Simulation summary

## HgCd2BeTe4 in Pmm2
r²SCAN+rVV10 results
theoretical density: 6.30 g/cm^3
formation energy ΔEcp relative to the most competing phases: 33 meV atom⁻¹
cohesive energy of the solid: 2.54 eV/atom

## SrLaAlGeO6 in F-43m
DFT (r2SCAN) results
theoretical density: 6.40 g/cm^3
formation energy ΔEcp relative to the most competing phases: 30 meV atom⁻¹
cohesive energy of the solid: 6.07 eV/atom

## CsScO2 in Pbca
r²SCAN+rVV10 results
theoretical density: 4.32 g/cm^3
formation energy ΔEcp relative to the most competing phases: -8 meV atom⁻¹
cohesive energy of the solid: 5.65 eV/atom

## hafnium indium carbide MAX phase in P63/mmc
DFT (r2SCAN) results
theoretical density: 11.44 g/cm^3
formation energy ΔEcp relative to the most competing phases: -37 meV atom⁻¹
cohesive energy of the solid: 6.55 eV/atom
electronic density of states at the Fermi level N(EF): 0.23 per eV per atom
experiment: density = 11.57 g/cm³ (theoretical density from lattice parameters)

## CaHfSi2O7 in C2
DFT (r2SCAN) results
theoretical density: 4.74 g/cm^3
formation energy ΔEcp relative to the most competing phases: 1 meV atom⁻¹
cohesive energy of the solid: 6.80 eV/atom

## CdTa2O6 in Pnma
DFT (r2SCAN) results
theoretical density: 8.57 g/cm^3
formation energy ΔEcp relative to the most competing phases: 11 meV atom⁻¹
cohesive energy of the solid: 6.52 eV/atom

## Zn3TeO6 in Ia-3
DFT (r2SCAN) results
theoretical density: 6.28 g/cm^3
formation energy ΔEcp relative to the most competing phases: 44 meV atom⁻¹
cohesive energy of the solid: 3.80 eV/atom

## ordered K0.5Li0.5NbSe2 in P-3m1
r²SCAN+rVV10 results
theoretical density: 5.62 g/cm^3
formation energy ΔEcp relative to the most competing phases: 11 meV atom⁻¹
cohesive energy of the solid: 4.59 eV/atom